crystal  case  functional  ⟨me*⟩ (G₀W₀) [m₀]
β-Bi₂O₃  start: r²SCAN, carriers: electrons  G0W0@r2SCAN, with spin-orbit coupling where it matters, averaged at 300 K, over all directions  0.37